DFT results

We ran WC on the (001) face of BaTeS3 in Pnma (d_slab = 5.5 Å) (remark: doubtful: it includes the strain energy of another functional's geometry) and found that its surface energy is 0.32 J/m².

We ran GGA-PBEsol on the (100) surface of SrYSb in I4/mmm (9.5 Å film) and found that its density of states within about 0.2 eV of the Fermi level is 1.099 states/eV per atom.

We ran optPBE-vdW on the neutral hafnium vacancy in In2HfSe3 in P21/m (48-site supercell, all Δμ = 0 relative to the elemental phases) (remark: doubtful: it includes the strain energy of another functional's geometry) and found that its formation energy is 4.20 eV.

When TiSnS2Se2 in P3m1 is calculated with HSE12, the theoretical widest gap near the Fermi level is 1.073 eV and the theoretical gap between filled and empty levels is 1.073 eV.

When the (11-20) face of PdS in P63/mmc (d_slab = 5.4 Å) is calculated with r²SCAN, the work function is 5.23 eV.

We ran rSCAN on OsSi2 in Cmce and found that its theoretical widest gap near the Fermi level is 1.095 eV and its theoretical gap between filled and empty levels is 1.095 eV. Experimentally, OsSi2 (Cmce) has a band gap of 1.4 eV (β-FeSi2 type, orthorhombic, 300 K, indirect).

When a (001) film of NiBiSe (about 9 Å thick, with As for the outermost Bi) is calculated with DFT-LDA, the density of states within about 0.2 eV of the Fermi level is 0.557 states/eV per atom.

When MgS2O7 in P-1 is calculated with MGGAC, the theoretical widest gap near the Fermi level is 7.326 eV and the theoretical gap between filled and empty levels is 7.326 eV.

When an aluminum-on-germanium substitution (site 12 of 12) in ordered Sn0.0625Ge0.75Si0.1875 in Pm (1 of 24 replaced) is calculated with GGA-PBEsol, the lattice constant a is 6.999 Å, the lattice constant b is 3.986 Å, the lattice constant c is 13.41 Å, the mean distance from the doped site to its 4 nearest neighbours is 2.503 Å and the change in volume per atom is 0.122 %.

We ran PET-OMat-S+D3(BJ) (machine-learned potential) on Ca2MgS3 in Immm and found that its bulk modulus is 66 GPa.

When a phosphorus-on-carbon substitution (site 2 of 2) in Si8C7Ge in F-43m (1 of 28 replaced) is calculated with r2SCAN+D3(BJ) (remark: doubtful), the substitution energy is 0.80 eV.

When Zr substituting for Zn in Cu2ZnGeTe4 in I-42m (1 in 4) is calculated with r2SCAN+rVV10, the theoretical gap between filled and empty levels is 0.000 eV.

When Ta substituting for Ti in ZrTiSnS6 in P3m1 (1 in 4) is calculated with HSE06+D3(BJ), the theoretical gap between filled and empty levels is 0.000 eV and the largest spin moment on one atom is 0.287 μB.

We ran r²SCAN on the (10-10) face of Zr6RuIn in R-3 (d_slab = 9.3 Å) and found that its surface energy is 1.82 J/m².

We ran r2SCAN+D3(BJ)-ATM on the neutral iridium vacancy in K2IrO4 in C2/m (28-site supercell, all Δμ = 0 relative to the elemental phases) (remark: doubtful: it includes the strain energy of another functional's geometry) and found that its formation energy is 7.64 eV.

We ran PET-OMat-S+D3(BJ) (machine-learned potential) on Ca2MgSbBi in Cmc21 and found that its formation energy is -0.82 eV per atom.

We ran PET-MAD-S 1.6 (machine-learned potential) on Sc2SbS in Pnma and found that its bulk modulus is 78 GPa.

We ran HSE on HfIr6Ga5 in Immm and found that its density of states within about 0.4 eV of the Fermi level is 0.227 states/eV per atom.

When CuGe2As3 in Cm is calculated with r²SCAN, the density of states within about 0.4 eV of the Fermi level is 0.106 states/eV per atom.

We ran DFT-LDA on the neutral hydrogen vacancy in Ba2NH in R3m (cell size N_atoms = 28) (remark: doubtful: a missing or small moment may come from starting with too little spin, or none) and found that its net spin moment of the cell is 0.000 μB and its largest spin moment on one atom is 0.000 μB.

When a neutral tellurium interstitial in Sn3Te4 in R-3m (tin-rich, 28 atoms/cell) is calculated with MACE-MPA-0 (machine-learned potential) (remark: doubtful: it includes the strain energy of another functional's geometry), the formation energy is 0.82 eV.

We ran PET-MAD-S 1.6 (machine-learned potential) on the neutral germanium vacancy (site 1 of 8) in Sn5Ge8Si in Cm (42-site supercell, all Δμ = 0 relative to the elemental phases) and found that its formation energy is 1.86 eV.

When Sc4AgAl3 in Pmmm is calculated with GGA-PBEsol, the density of states within about 0.4 eV of the Fermi level is 0.690 states/eV per atom.

When Ga substituting for Zn in Zn3N2 in Ia-3 (1 in 24) is calculated with GGA-PBEsol, the theoretical gap between filled and empty levels is 0.000 eV.

We ran GGA-PBEsol on RuPdSi4 in R-3m and found that its formation energy is -0.35 eV per atom.

We ran r²SCAN on the neutral oxygen vacancy (3-fold site) in ScHf2NbO8 in I-4 (24-site supercell, all Δμ = 0 relative to the elemental phases) (remark: doubtful) and found that its formation energy is 5.90 eV.

We ran r2SCAN+rVV10 on Mg2Nb2O7 in C2/m and found that its volume is 13.4 Å³ per atom.

We ran GGA-PBEsol on HfPdAgAl in F-43m and found that its volume is 16.6 Å³ per atom.

We ran r²SCAN on the (100) face of LuCuAs2 in P4/nmm (d_slab = 9.5 Å) and found that its work function is 4.53 eV.

When Au8Ag3In2 in Cmmm is calculated with AM05, the density of states within about 0.4 eV of the Fermi level is 0.303 states/eV per atom.

We ran vdW-DF3-opt2 on the (11-20) face of ZnAl4As4Se in R3m (d_slab = 8.0 Å) and found that its theoretical smallest direct gap is 1.494 eV.

When MnPt2Zn8 in Immm is calculated with GGA-PBEsol (remark: not the ground state), the formation energy is -0.24 eV per atom.